| compound | space group | system | functional | result |
|---|---|---|---|---|
| IrCuAl$_{2}$ | P4/mmm | - | PET-OMAD-S (machine-learned potential) | arithmetic mean of the Voigt and Reuss shear moduli 72.04 GPa; polycrystalline Young's modulus (Hill) 189.3 GPa; VRH Poisson's ratio 0.314; longitudinal sound speed in the polycrystalline material 5.206 km s⁻¹; transverse elastic wave velocity in the polycrystal 2.713 km s⁻¹; Debye characteristic temperature from elastic data 383.0 K |
| ScTl$_{2}$InCl$_{6}$ | R3 | under uniaxial strain of +3% in the [1-100] direction | GGA-PBEsol | lowest zone-centre optic mode frequency (negative when imaginary) 30.39 cm⁻¹; mean clamped-ion dielectric constant 4.113; static refractive index n(0) averaged over directions 2.028 |
| Sr$_{2}$Ru$_{2}$NiIrAs$_{4}$ | C222 | -1.2% isotropic strain within the (010) plane | rev-vdW-DF2 | DOS near E$_{F}$ (about ±0.2 eV) 0.561 states/eV per atom; energy relative to the unstrained structure 1.933 meV/atom; mean in-plane stress (negative in compression) -1.553 GPa |
| Ti$_{3}$CuN$_{2}$ | P6$_{3}$/mmc | constrained to the Ti$_{3}$ZnN$_{2}$ lattice | PBEsol+DMFT | maximum long-time d-shell magnetic moment in the paramagnetic phase 0.146 μ_B; largest equal-time local magnetic moment of any d shell 1.511 μ_B; QP mass enhancement 1.176 |